Calculated properties

pair of neutral Zn and Hg atoms in vacuum, lowest electronic state obtained, classical binary collision, repulsive part of the potential only, energy in the centre-of-mass frame / scalar-relativistic ωB97M-V (remark: not checked against measurements) / σMT(E = 100 eV) 4.80 Å² / σMT(E = 300 eV) 3.07 Å² / σMT(E = 1000 eV) 1.72 Å² / σMT(E = 3000 eV) 0.957 Å²
pair of neutral F and Ar atoms in vacuum, lowest electronic state obtained, classical binary collision, repulsive part of the potential only, energy in the centre-of-mass frame / scalar-relativistic Hartree-Fock (remark: not checked against measurements) / σMT(E = 100 eV) 2.18 Å² / σMT(E = 300 eV) 1.27 Å² / σMT(E = 1000 eV) 0.577 Å² / σMT(E = 3000 eV) 0.229 Å²
pair of neutral Si and Nb atoms in vacuum, lowest electronic state obtained, classical binary collision, repulsive part of the potential only, energy in the centre-of-mass frame / scalar-relativistic CCSD(T) (remark: not checked against measurements) / σMT(E = 100 eV) 3.80 Å² / σMT(E = 300 eV) 2.26 Å² / σMT(E = 1000 eV) 1.09 Å² / σMT(E = 3000 eV) 0.519 Å²
pair of neutral Si and Ta atoms in vacuum, lowest electronic state obtained, classical binary collision, repulsive part of the potential only, energy in the centre-of-mass frame / scalar-relativistic ωB97M-V (remark: not checked against measurements) / σMT(E = 100 eV) 3.93 Å² / σMT(E = 300 eV) 2.41 Å² / σMT(E = 1000 eV) 1.24 Å² / σMT(E = 3000 eV) 0.631 Å²
pair of neutral Rb and Re atoms in vacuum, lowest electronic state obtained, classical binary collision, repulsive part of the potential only, energy in the centre-of-mass frame / scalar-relativistic MP2 (remark: not checked against measurements; less sure, as one determinant describes the pair poorly) / σMT(E = 100 eV) 5.01 Å² / σMT(E = 300 eV) 3.24 Å² / σMT(E = 1000 eV) 1.84 Å²
pair of neutral Na and Ca atoms in vacuum, lowest electronic state obtained, classical binary collision, repulsive part of the potential only, energy in the centre-of-mass frame / scalar-relativistic r2SCAN (remark: not checked against measurements) / σMT(E = 100 eV) 2.95 Å² / σMT(E = 300 eV) 1.50 Å² / σMT(E = 1000 eV) 0.688 Å² / σMT(E = 3000 eV) 0.285 Å²
pair of neutral Ar and Sb atoms in vacuum, lowest electronic state obtained, classical binary collision, repulsive part of the potential only, energy in the centre-of-mass frame / scalar-relativistic ωB97M-V (remark: not checked against measurements) / σMT(E = 100 eV) 4.72 Å² / σMT(E = 300 eV) 2.76 Å² / σMT(E = 1000 eV) 1.40 Å² / σMT(E = 3000 eV) 0.682 Å²
pair of neutral S and Lu atoms in vacuum, lowest electronic state obtained, classical binary collision, repulsive part of the potential only, energy in the centre-of-mass frame / scalar-relativistic MP2 (remark: not checked against measurements; less sure, as one determinant describes the pair poorly) / σMT(E = 100 eV) 3.97 Å² / σMT(E = 300 eV) 2.46 Å² / σMT(E = 1000 eV) 1.29 Å²